Calculated properties

| crystal | symmetry | measured | theory | result |
|---|---|---|---|---|
| Ta4Mo3Te14 | P-62c | - | r2SCAN+rVV10 | ρ 8.04 g/cm^3; energy above the convex hull of competing phases 27 meV atom⁻¹; cohesive energy 4.46 eV atom⁻¹ |
| ordered Hf0.5Ti0.5Al | No. 139 | - | r2SCAN meta-GGA | ρ 6.70 g/cm^3; energy above the convex hull of competing phases 59 meV atom⁻¹; cohesive energy 4.97 eV atom⁻¹; electronic density of states at the Fermi level N(E_F) 0.68 per eV per atom |
| VTi4C4N | No. 87 | - | r2SCAN meta-GGA | ρ 5.17 g/cm^3; energy above the convex hull of competing phases 52 meV atom⁻¹; cohesive energy 6.94 eV atom⁻¹; electronic density of states at the Fermi level N(E_F) 0.31 per eV per atom |
| Ti3LiO4 | No. 139 | - | r2SCAN meta-GGA | ρ 4.85 g/cm^3; energy above the convex hull of competing phases 98 meV atom⁻¹; cohesive energy 6.11 eV atom⁻¹; electronic density of states at the Fermi level N(E_F) 0.36 per eV per atom |
| Ta5Ge3 | No. 140 | - | r2SCAN meta-GGA | ρ 14.12 g/cm^3; energy above the convex hull of competing phases -52 meV atom⁻¹; cohesive energy 6.85 eV atom⁻¹; electronic density of states at the Fermi level N(E_F) 0.38 per eV per atom |
| Zr9Zn8LiN18 | No. 156 | - | r2SCAN meta-GGA | ρ 6.02 g/cm^3; energy above the convex hull of competing phases 46 meV atom⁻¹; cohesive energy 5.30 eV atom⁻¹; electronic density of states at the Fermi level N(E_F) 0.24 per eV per atom |
| Zr5ZnCe2N10 | No. 8 | - | r2SCAN meta-GGA | ρ 6.73 g/cm^3; energy above the convex hull of competing phases 16 meV atom⁻¹; cohesive energy 6.37 eV atom⁻¹ |
| Ba5Hg3O | P4/mmm | - | r2SCAN+rVV10 | ρ 7.07 g/cm^3; energy above the convex hull of competing phases 26 meV atom⁻¹; cohesive energy 2.82 eV atom⁻¹; electronic density of states at the Fermi level N(E_F) 0.59 per eV per atom |
| ThCeO4 | No. 123 | - | DFT (PBEsol) | ρ 8.80 g/cm^3; energy above the convex hull of competing phases 8 meV atom⁻¹ |
| Y3Sb | P42/n | - | DFT (PBEsol) | ρ 5.63 g/cm^3; energy above the convex hull of competing phases 28 meV atom⁻¹; electronic density of states at the Fermi level N(E_F) 1.41 per eV per atom |
| InBi2Te3 | No. 164 | - | r2SCAN+rVV10 | ρ 7.75 g/cm^3; cohesive energy 2.72 eV atom⁻¹; electronic density of states at the Fermi level N(E_F) 0.55 per eV per atom |
| Nb2C | No. 62 | Nb2C (hexagonal): density = 7.8 g/cm³ (298 K); Nb2C (hexagonal, P63/mmc): cohesive energy = 8.1 eV per atom (atomization energy from thermochemical data at 298 K) | r2SCAN meta-GGA | ρ 7.78 g/cm^3; energy above the convex hull of competing phases -65 meV atom⁻¹; cohesive energy 7.42 eV atom⁻¹; electronic density of states at the Fermi level N(E_F) 0.20 per eV per atom |
| Co8Ge3As5 | No. 6 | - | r2SCAN meta-GGA | ρ 8.51 g/cm^3; energy above the convex hull of competing phases 0 meV atom⁻¹; electronic density of states at the Fermi level N(E_F) 0.21 per eV per atom |
| IrRhGe2 | No. 31 | - | DFT-LDA | ρ 12.31 g/cm^3; electronic density of states at the Fermi level N(E_F) 0.49 per eV per atom |
| MgAg2GeSe4 | No. 111 | - | r2SCAN+rVV10 | ρ 5.13 g/cm^3; energy above the convex hull of competing phases 62 meV atom⁻¹; cohesive energy 3.37 eV atom⁻¹ |
| Nb2MoAu2 | I4/mmm | - | optB86b-vdW | ρ 13.16 g/cm^3; energy above the convex hull of competing phases -15 meV atom⁻¹; electronic density of states at the Fermi level N(E_F) 0.56 per eV per atom |
| ordered In0.5Al0.5Sb0.5As0.5 | No. 160 | - | r2SCAN+rVV10 | ρ 4.92 g/cm^3; energy above the convex hull of competing phases 79 meV atom⁻¹; cohesive energy 3.39 eV atom⁻¹ |
| Be2MgTe3 | No. 36 | - | r2SCAN+rVV10 | ρ 4.58 g/cm^3; energy above the convex hull of competing phases 34 meV atom⁻¹; cohesive energy 3.47 eV atom⁻¹ |
| Ga2MnO4 | No. 148 | - | r2SCAN+U | ρ 4.45 g/cm^3; energy above the convex hull of competing phases 50 meV atom⁻¹ |
| CaCdMn11Al7Si11O48As | No. 1 | - | r2SCAN+U | ρ 4.31 g/cm^3; energy above the convex hull of competing phases 24 meV atom⁻¹ |
| Zn27Li4TeO32 | No. 81 | - | r2SCAN meta-GGA | ρ 5.34 g/cm^3; energy above the convex hull of competing phases 81 meV atom⁻¹; cohesive energy 3.77 eV atom⁻¹ |
| ordered Ge0.5Si0.5 | No. 62 | - | vdW-DF3-opt2 | ρ 3.87 g/cm^3; energy above the convex hull of competing phases 31 meV atom⁻¹ |
| W2Ta2BaK3O12 | No. 224 | - | r2SCAN meta-GGA | ρ 7.71 g/cm^3; energy above the convex hull of competing phases 48 meV atom⁻¹; cohesive energy 6.22 eV atom⁻¹; electronic density of states at the Fermi level N(E_F) 0.20 per eV per atom |
| InAlBr4 | Pnna | - | r2SCAN meta-GGA | ρ 3.67 g/cm^3; energy above the convex hull of competing phases -64 meV atom⁻¹; cohesive energy 3.04 eV atom⁻¹ |